Simulation summary

- γ-O7Si2Y2 (P21/c, monoclinic): the RPA on formation and cohesion (on PBEsol's orbitals) cohesive energy in the random-phase approximation 6.53 eV per atom, RPA formation energy -3.49 eV per atom
- tetragonal RbNaIn2Te4 (rubidium sodium indium telluride) (P4/mcc, tetragonal): r2SCAN meta-GGA formation enthalpy -0.82 eV per atom
- cubic TlPdF3 (thallium palladium fluoride) (Pm-3m, cubic): r²SCAN linear response width of the magnon spectrum calculated by linear response 356 meV, θ_CW (linear response) -985 K, spin-wave velocity (linear response) 134.9 km/s
- CaSe7O15 (Pm): r²SCAN+rVV10 crystal density 4.21 g/cm³, cohesive energy 3.76 eV per atom
- LiCuCoF6 (P42nm): r2SCAN meta-GGA net magnetic moment μ 0.00 μB/atom
- orthorhombic FeSi (iron silicide) (Pnma, orthorhombic): r2SCAN meta-GGA crystal density 5.79 g/cm³, energy above the convex hull of competing phases 99 meV per atom, cohesive energy 4.84 eV per atom, D(E_F) 0.50 per eV per atom; vs expt.: FeSi (cubic, P213): density 6.1 g/cm³ (298 K)
- wadsleyite-type GeMn2O4: r²SCAN+U net magnetic moment μ 0.00 μB/atom
- tetragonal LiYS2 (lithium yttrium sulfide) (P4/mmm, tetragonal): HSE06 hybrid DFT computed band gap 1.24 eV
- antifluorite Li2Se: r2SCAN meta-GGA elastic shear modulus 28 GPa, Young's modulus (Y) 67 GPa
- CaHfO3 (R3c): an optimally tuned hybrid with spin-orbit coupling computed band gap 7.25 eV
- NaBC2O6 (I-42d): HSE06 hybrid DFT computed band gap 6.64 eV
- tetragonal LiCuGe (lithium copper germanide) (I41/amd, tetragonal): r2SCAN meta-GGA crystal density 5.59 g/cm³, energy above the convex hull of competing phases 34 meV per atom, cohesive energy 3.32 eV per atom, D(E_F) 0.26 per eV per atom
- FeS2O6F2 (P-1): r²SCAN+U net magnetic moment μ 0.36 μB/atom
- monoclinic Sr5SnBr6 (strontium tin bromide) (C2/m, monoclinic): r²SCAN+rVV10 formation enthalpy -1.94 eV per atom
- LiB2H7 (Fdd2): DFT (PBE) computed lowest direct bandgap 6.62 eV
- cubic NaScSe2 (sodium scandium selenide) (Fd-3m, cubic): DD-r²SCANH with spin-orbit coupling computed band gap 2.33 eV